DFT results

Ta2Nb4MoC7 (R-3m), B substituting for C (site 2 of 4), 14.3% B by LDA → electronic DOS in a window of about ±0.4 eV centered on the Fermi energy 0.398 states/eV per atom
SSn2Te (Pmc2_1, #26), Sb dopant on a Te site, 1 out of 8 by PBEsol (remark: doubtful: it relaxed to a cell whose proportions differ from the given one's by over 8%) → computed gap between the highest occupied and lowest unoccupied levels 0.000 eV
InPd3 (P6_3/mmc, #194), (0001) face, 20.4 Å slab by HSE06 → E_vac − EF 4.79 eV
Zr3CuAl3Ge2 (P-62m), neutral Al-on-Ge antisite, 27-atom cell by r²SCAN+SOC → electronic DOS in a window of about ±0.4 eV centered on the Fermi energy 0.348 states/eV per atom
Ag3Cu5Ti (Imm2, #44) by PBEsol → computed band gap 0.00 eV
Fe2TiZn20 (Fd-3m, #227) by r²SCAN → electronic DOS in a window of about ±0.4 eV centered on the Fermi energy 0.312 states/eV per atom, G_Hill 64.83 GPa, Young's modulus E in the Hill approximation 163.6 GPa, stiffness matrix element C11 192.9 GPa, stiffness matrix element C12 75.10 GPa, stiffness matrix element C44 69.09 GPa
Pb2Se3Sn2Te (Amm2, #38) by rVV10 → computed band gap 0.26 eV
HgMgSe2 (I-42d, #122) by HSE06 → volume per atom 27.8 A^3/atom
C4MoNbTi6 (R3m, #160), neutral missing Ti atom (site 1 of 2), 24-site supercell, all Δμ = 0 relative to the elemental phases by MACE-MPA-0 (machine-learned potential) → formation energy E_f 3.93 eV
Cd3ZnS2Te2 (Pmm2), As substituting for Te (next to 2 Cd and 2 Zn), 1 in 8 by r²SCAN → energy of substitution 1.35 eV
Ti2Ru (Cmcm), (010) surface, 13.2 Å film by PBEsol → E_vac − EF 4.49 eV
Bi2Hf3P2Ti (P3m1, #156) by HSE06 → formation energy from the elements -0.92 eV per atom
CuK6O8Si2 (P-1, #2) by HSE06 → computed max. energy gap near EF 3.574 eV, computed gap between the highest occupied and lowest unoccupied levels 3.574 eV, maximum atom-resolved spin moment 0.682 μB
N9Ta8V (R3m, #160), far configuration by r²SCAN → a-axis lattice constant 8.757 Å, unit cell dimension c 17.16 Å, d_min(V–V) 5.056 Å
Rh2Co3 (I4/mmm), (101) surface, 10.3 Å film by WC → E_vac − EF 4.38 eV
Al3Ba2 (P-1, #2), neutral missing Al atom (site 2 of 2), Ba-rich environment, 30 atoms per supercell by r²SCAN → formation energy E_f 0.31 eV
C5MoTi2Zr2 (R3m, #160), neutral Ti-on-Zr antisite defect (site 1 of 2), 40-site supercell, all Δμ = 0 relative to the elemental phases by r²SCAN+D3(BJ) → formation energy E_f 0.04 eV
MgSnZr6 (P-6m2, #187), In dopant on a Sn site, 1 out of 6 by r²SCAN → a-axis lattice constant 6.330 Å, unit cell dimension c 5.172 Å, average distance from the dopant site to its 12 nearest neighbors 3.161 Å, volumetric strain based on volume per atom 0.096 %
LuO8ScV3 (Cm, #8) by r²SCAN → ρ 5.681 g/cm³, average nearest-neighbor distance 1.989 Å, a-axis lattice constant 10.75 Å, b lattice parameter 5.807 Å, unit cell dimension c 5.001 Å, interaxial angle β in the conventional cell 110.4 degrees
SrCa2Au (P4mm), (110) surface, 10.6 Å film by PBEsol → computed band gap 0.00 eV
AlSbTi4 (C2/m, #12), (110) face, 13.6 Å slab by PBEsol → surface formation energy 2.14 J m-2
CuTe2Zn (P3m1, #156), (11-20) face, 8.3 Å slab by PBEsol → E_vac − EF 5.24 eV
Cd4STe3 (Amm2), Bi substituting for Te (site 2 of 2), 1 in 12 by MACE-MPA-0+D3(BJ) (machine-learned potential) → energy of substitution 1.48 eV
Br3CdIn (Pnma, #62), (001) face, 15.1 Å slab by HSE06 → computed lowest direct bandgap 2.943 eV